protonolysis reaction RhF6 + CH3CH(CH3)OH → Rh(CH3CH(CH3)O)F5 + HF in the gas phase; ωB97X-D3(BJ); length of the first reactant's rhodium–fluorine bond undergoing reaction: 1.81 Å; Mayer's bond order for the reacting rhodium-fluorine bond in the first-listed reactant: 0.90; first reactant's Hirshfeld charge on rhodium: 1.05 e; R_H–O (reacting bond in reactant 2): 0.96 Å; Mayer bond index for the H-O bond that reacts in the second reactant: 0.98
gas-phase formation of Rh(NH2)3F3 and HF from Rh(NH2)2F4 and NH3 by protonolysis; ωB97X-D3(BJ); length of the first reactant's rhodium–fluorine bond undergoing reaction: 1.88 Å; Mayer's bond order for the reacting rhodium-fluorine bond in the first-listed reactant: 0.78; first reactant's Hirshfeld charge on rhodium: 0.73 e; R_H–N (reacting bond in reactant 2): 1.01 Å; Mayer bond index for the H-N bond that reacts in the second reactant: 1.00